[transition-state theory on optB88-vdW//r²SCAN+rVV10] Ru(0001) (clean surface), reaction Ru(tmm)(CO)3 → Ru(tmm)(CO)2* + CO* (Ru(tmm)(CO)3 = tricarbonyl(trimethylenemethane)ruthenium) at a full inhibitor layer of bis(dimethylamino)dimethylsilane (bound by SiMe2(NMe2)2 → SiC6H17N2* + ½ H2; 1.9 per nm²), at a gas pressure of 10 Pa, in a 1.57 nm² simulation cell (remark: not checked against measurements; from a constrained structure, not a true saddle; the inhibitors move aside, over an unknown barrier; the top may be a constrained point on the way into the layer; with estimated vibrations): base-10 logarithm of the unimolecular rate constant from the adsorbed state in s⁻¹ at 250 °C = -1.9
[scalar-relativistic CCSD(T)] single gas-phase pair of neutral F and Nb atoms, lowest-energy spin-unrestricted solution found (remark: less sure, as one determinant describes the pair poorly; unlike r2SCAN's): 2M_S at R = 1.6 Å = 2
[HSE06 on r²SCAN geometries] amorphous In-Ga-Zn oxide (In:Ga:Zn = 1:1:2), O atom (bonded to 3 In and 1 Zn; 2.59 Å from the defect) at interstitial H (charge -1; as H on metal; nearest metals Zn at 1.7 Å, Zn at 1.9 Å, In at 2.2 Å, Zn at 2.7 Å and Ga at 3.5 Å) (remark: such values missed their lab check; a learned potential made the glass; usually not the lowest form at this charge): ¹⁷O C_Q = -2.72 MHz
[r²SCAN-D4/SMD//B3LYP-D4] HCl-induced Sn–N bond rupture in the oxidized tin nitride surface model Sn(OH)3-NHSn(OH)3 under aqueous conditions, via initial addition of the incoming ligand to the metal, 1 M etchant as a preformed complex, 3 added explicit waters (remark: this method missed its lab check; includes the metal's uptake of water; the metal may hold too few waters; forms with a further bridge, which can be much lower, were left out): reactant-complex free energy at 25 °C, referenced to the free reactants = -120.1 kJ/mol, G_rel of the 1st TS (forming Sn–Cl bond, 25 °C, zero at separated reactants) = -101.2 kJ/mol, G_rel of the intermediate after coordination of a new non-water ligand to the metal and before bond cleavage (25 °C, reference: separated reactants) = -140.5 kJ/mol, ΔG of TS2 vs. separated reactants (Sn–N cleavage, 25 °C) = -85.6 kJ/mol, relative Gibbs energy of the post-reaction complex (25 °C, separated reactants as zero) = -137.0 kJ/mol
[r²SCAN+rVV10//rev-vdW-DF2] splitting of SiH(CH3)3* into co-products SiH(CH3)2* and CH3* on the (110) face of molybdenum (remark: the same calculation in rev-vdW-DF2 missed its lab check; it probably has a faster way to split): barrier height from the adsorbed reactant to the transition state = 0.61 eV, transition-state level on the energy profile, with the gas-phase reactant as zero = 0.07 eV
[PBE0-D3(BJ)] gaseous MoHF3: triplet → BS singlet spin-state energy ΔE = 39.9 kJ/mol
[PBE0-D3(BJ)//ωB97X-D3(BJ)] gaseous InH2(PH3), name: dihydrido(phosphine)indium (remark: not checked against measurements): VIE = 6.67 eV, AIE = 5.84 eV, EA_v = 0.64 eV, adiabatic EA = 1.16 eV, vertical photodetachment energy of the anion = 1.63 eV
[PBEsol] wurtzite AlN with Sc on 41.7% of the cation sites, (0001) film at -3% biaxial strain, one quasi-random Al28Sc20N48 cell, uniform polarization reversal through the layered hexagonal structure (remark: the same calculation in r2SCAN+rVV10 missed its lab check; real films switch at far lower fields): intrinsic coercive field for forward switching, from the steepest slope of the energy path = 27.9 MV/cm, intrinsic coercive field for backward switching, from the steepest slope of the energy path = 28.0 MV/cm
[r2SCAN] single Cl-for-O substitution in an amorphous oxide with cation composition In:Ga:Zn = 2:1:2, charge +1, as a chloride ion, with Cl bonded to Zn at 2.52 Å, In at 2.58 Å, Zn at 2.74 Å, In at 2.74 Å (remark: a learned potential made the glass): ω_max of the defect (harmonic, host fixed) = 240 cm^-1, QTAIM charge of that Cl atom = -0.65 e
[a collision-limit estimate on ωB97M(2)//PBE0-D3(BJ)] gas-phase reaction Hf(tBu)(NMe2)3 → Hf(NMe2)3 + tBu (remark: not checked against measurements): upper bound on log10(k∞/s⁻¹) at 200 °C = -11.6, upper bound on log10(k∞/s⁻¹) at 300 °C = -6.0, upper bound on log10(k∞/s⁻¹) at 400 °C = -2.1
[HSE06] normal Ga-O bond near the interface of a-Al2O3 on a-InGa3Zn2O8, 1.3 Å into the amorphous Al2O3 from interface 1, total charge 0, reaction: among the atoms of Ga-O + H2, a step that breaks H-H and forms O-H and Al-H (remark: one path at one site in one model; a more direct path may be much lower; a higher saddle may be missing; not checked against measurements): relative energy of the transition state (zero: separated neutral site and H2 gas molecule) = 2.44 eV
[r2SCAN] bixbyite In2O3 [Ia-3, No. 206], oxygen vacancy defect (VO), global-minimum configuration found for each charge state (remark: not checked against measurements): trace of the relaxation volume tensor for q = +1, EF at the VBM = 4.5 Å^3, trace of the relaxation volume tensor for q = +1, EF at the CBM = 9.9 Å^3
[r²SCAN+rVV10] OH-terminated amorphous SiO2 (restructured, HCl uptake of 1.4 molecules nm⁻²), simulation cell with a 1.45 nm² cross-section parallel to the surface (remark: a rebuilt layer, which a real surface needn't reach; one patch of a glass that a learned potential made): mean atoms-in-molecules (AIM) charge by Bader partitioning for added H with O coordination number 1 = 0.63 e, ⟨d(H–O)⟩ for added H bonded to 1 O = 0.969 Å
[HSE06] NiSi2P3 [Imm2, No. 44], crystal structure from r2SCAN, cell edges a, c, b in order of increasing length: product of bulk resistivity and electron mean free path for current along a, with constant mean free path = 18.7 ×10⁻¹⁶ Ω m², b-axis ρ₀λ figure of merit in the constant-mean-free-path approximation = 122 ×10⁻¹⁶ Ω m², (ρ₀λ)_c, constant mean free path = 122 ×10⁻¹⁶ Ω m², ρλ product (constant mean free path, from the direction-averaged conductivity) = 43.0 ×10⁻¹⁶ Ω m²
[RPBE//rev-vdW-DF2] surface step SiH4* + Cl* ⟶ SiH3* + HCl* on TaSi2(10-12) terminated by Si (remark: not checked against measurements): reaction energy with each species adsorbed separately = 0.74 eV
[ωB97M-V/SMD//B3LYP-D4] cleavage of the Ge–Ge bond in GeF3-GeH3 (Ge cluster model) by F⁻ in aqueous solution, 3 added explicit waters, c(etchant) = 1 mol/L, along the associative path (remark: this method missed its lab check): reactant-complex free energy at 25 °C, referenced to the free reactants = 36.4 kJ/mol, relative Gibbs energy of intermediate 1 (adduct, 25 °C, separated reactants = 0) = -9.5 kJ/mol, Gibbs energy of the Ge–O bond-forming transition state (TS2) at 25 °C measured from the reactants at infinite separation = 6.4 kJ/mol, Gibbs free energy change from the separated reactants to the second intermediate, an adduct, at 25 °C = 2.1 kJ/mol, Gibbs energy of the third transition state relative to the separated reactants (Ge-Ge breaks and H transfer, 25 °C) = 135.7 kJ/mol, ΔG(INT3) vs. separated reactants (bond broken, new group on the center, 25 °C) = 127.8 kJ/mol
[HSE06 on r²SCAN geometries] InAs (F-43m) with Tl on 3.12% of the In sites (5.6×10²⁰ cm⁻³), periodic array of neutral dopants, at the undoped r2SCAN+rVV10 lattice, no spin-orbit coupling (remark: not checked against measurements): dopant-induced VB edge shift (host-core reference) = 0.015 eV, Bloch character retained by the valence band edge = 100 %, Tl character of the VBM = 1.0 %, doping-induced conduction band edge shift (aligned at the host cores) = -0.038 eV, spectral weight retained by the conduction band edge = 99 %, CBM weight on Tl = 2.4 %
[r²SCAN+rVV10] Pca2_1 ZrO2 (111) slab in vacuum (10 cation layers), bulk polarization along c, pristine surfaces (remark: not checked against measurements): average bond length of 2-fold coordinated O at the positive polar surface = 2.01 Å, average Bader charge of 2-fold coordinated O on the positive polar surface = -1.27 e, average bond length of 3-fold coordinated O at the positive polar surface = 2.18 Å, average Bader charge of 3-fold coordinated O on the positive polar surface = -1.34 e, average bond length of 4-fold coordinated O at the positive polar surface = 2.23 Å, average Bader charge of 4-fold coordinated O on the positive polar surface = -1.37 e
[r²SCAN molecular dynamics] surface obtained by adding 5.1 HCl units per nm² to clean Si(100) with p(2×2) dimer buckling, recoil ejection of Cl from the surface, outermost Cl coordinated to 1 Si of the surface, kicked straight out along the normal, lateral cell area 1.18 nm², 0 K (remark: this method missed its lab check on differences between elements' cohesive energies; the fragment may still share charge with the slab where its flight was stopped; from the kinematics of one elastic head-on hit from behind, so not a sputtering threshold): minimum incident He ion energy to reach the recoil threshold = 14.0 eV, minimum incident Ne ion energy to reach the recoil threshold = 5.52 eV, minimum incident Ar ion energy to reach the recoil threshold = 5.12 eV, minimum incident Kr ion energy to reach the recoil threshold = 6.10 eV, minimum incident Xe ion energy to reach the recoil threshold = 7.62 eV, electron energy at which the maximum energy transfer T_max equals the threshold recoil energy = 76.7 keV
[r²SCAN+rVV10] epitaxial Zn strained to the in-plane lattice of Nb(110), 2 ML coverage: surface work function = 4.64 eV, shortest distance between the first layer and substrate Nb atoms = 2.74 Å, net atomic charge from Bader analysis, per first-layer atom = -0.23 e, layer-resolved Hirshfeld spin moment per atom of the top layer, absolute value = 0.00 μB
[r²SCAN-D4//ωB97X-D3(BJ)] gas-phase dissociative electron attachment e⁻ + HfCl4(NCMe) → HfCl3(NCMe)⁻ + Cl, NCMe: acetonitrile (remark: not checked against measurements): reaction threshold energy from thermochemistry at 0 K = 2.96 eV
[transition-state theory with Eckart tunneling on PW6B95-D3(BJ)//ωB97X-D3(BJ)] gas-phase reaction MoOF4 + Si(NH2)4 → MoO(NHSi(NH2)3)F3 + HF, second reactant: a molecular model of an amino group; surface modeled: silicon nitride (remark: not checked against measurements; part of the path wasn't followed, so the barrier may be higher): log10 of the high-pressure-limit rate constant (cm³ molecule⁻¹ s⁻¹) at 100 °C = -17.0, log10 of the high-pressure-limit rate constant (cm³ molecule⁻¹ s⁻¹) at 200 °C = -16.4, log10 of the high-pressure-limit rate constant (cm³ molecule⁻¹ s⁻¹) at 300 °C = -16.0, log10 of the high-pressure-limit rate constant (cm³ molecule⁻¹ s⁻¹) at 400 °C = -15.7
[DD-r²SCAN] A-type La2O3, antimony on the lanthanum site (SbLa), global-minimum configuration found for each charge state (remark: not checked against measurements): lowest eigenvalue of the elastic dipole tensor in charge state 0 (positive for lattice expansion) = -2.4 eV, median of the three elastic dipole tensor eigenvalues for the defect with charge 0 (positive when the crystal tends to expand) = -2.4 eV, maximum eigenvalue of the elastic dipole tensor Pij for q = 0 (positive = expansive) = -0.2 eV
[ωB97X-D3(BJ)] gas-phase reaction MoOF4 + SiF(OH)(OSiH3)2 → Mo(OSiF(OSiH3)2)(OH)F4, second reactant: a molecular model of a silanol beside a fluoride; surface modeled: silica: partial charge on the product's molybdenum atom (Hirshfeld scheme) = 1.10 e